compound	space group	system	method	remark	result
HZO	Pc, #7	W-on-Hf substitution, polar orthorhombic phase, Hf and Zr in alternate (001) planes, charge 0, spin 1, about C1 symmetry, nucleus: Zr with 7 O at 2.04 to 2.26 Å, 3.44 Å from the atom with the most spin	DD-PBE0 on HSE06 geometries	not checked against measurements	quadrupolar coupling constant of ⁹¹Zr 20.0 MHz
baddeleyite (zirconium oxide)	-	Ga-on-Zr substitution neighboring a Cl-on-O substitution, charge +1, spin 1/2, on the O site with 3 Zr at a mean 2.09 Å, about C1 symmetry, nucleus: Zr with 7 O at 2.05 to 2.30 Å, 2.05 Å from the atom with the most spin	DD-PBE0 on HSE06 geometries	this charge is never the stable one	quadrupolar coupling constant of ⁹¹Zr 43.7 MHz; atomic spin population (Voronoi partitioning) -0.019 electrons